Calculated properties

| crystal | symmetry | case | functional | remark | result |
|---|---|---|---|---|---|
| MoRuIrO6 (11-20) | P3m1, #156 | 6.9 Å film | r2SCAN meta-GGA | doubtful | density of states N(E) averaged over approximately EF ± 0.2 eV 0.108 states/eV per atom; spin polarization around the Fermi energy 88.93 %; maximum local spin moment 1.207 Bohr magnetons |
| HfNiSi3 (100) | Cmmm, #65 | 7.7 Å film | DFT-LDA | - | calculated band-gap energy 0.00 eV |
| PtSSe | C2/m, #12 | ultrathin sheet, 2 layers | r2SCAN+D3(BJ) | - | VBM depth below vacuum 5.62 eV |
| W2Ru3Pt | P1, #1 | - | r2SCAN meta-GGA | - | density of states N(E) averaged over approximately EF ± 0.4 eV 0.900 states/eV per atom |
| La3CoBi | R-3m, #166 | substitutional indium on the bismuth site (In(Bi)), 1 in 7 | r2SCAN meta-GGA | - | substitution energy 0.81 eV |
| Fe4Co3Pd | I41/amd, #141 | - | r2SCAN meta-GGA | - | ΔEf -0.13 eV/atom |
| L12 Fe3Ga | Pm-3m | Hg substituting for Ga, 12.5% Hg | DFT (PBEsol) | - | density of states N(E) averaged over approximately EF ± 0.4 eV 0.707 states/eV per atom; spin polarization around the Fermi energy -17.76 %; net spin magnetic moment per cell 55.5 Bohr magnetons; maximum local spin moment 2.391 Bohr magnetons |
| In4AsSb3 | P-1, #2 | neutral indium-on-antimony antisite defect (In(Sb)) (site 2 of 2), 32-atom cell | AM05 | - | density of states N(E) averaged over approximately EF ± 0.4 eV 0.499 states/eV per atom |
| ZrAl8B18 | C2/m, #12 | close pair | MS-B86bl | doubtful: it includes the strain energy of another functional's geometry | pair interaction energy E_int (negative values indicate attraction) -0.061 eV |
| HfTiBr6 | P-31m, #162 | neutral vacant bromine site (Vac(Br)), 24-atom cell | r2SCAN+D3(BJ) | doubtful | spin polarization around the Fermi energy 27.11 % |
| MnCo2Al | Fm-3m | Mo substituting for Mn, 1 in 8 | DFT (PBEsol) | - | density of states N(E) averaged over approximately EF ± 0.4 eV 0.548 states/eV per atom; spin polarization around the Fermi energy 73.10 %; net spin magnetic moment per cell 31.01 Bohr magnetons; maximum local spin moment 2.726 Bohr magnetons |
| HfTa2Nb3C6 | P3m1, #156 | substitutional phosphorus on the carbon site (P(C)) (site 5 of 6), 1 in 24 | r2SCAN meta-GGA | - | a 3.200 Å; cell length c 15.71 Å; average bond length at the dopant site (6 nearest neighbors) 2.449 Å; atomic volume change ΔΩ/Ω0 1.941 % |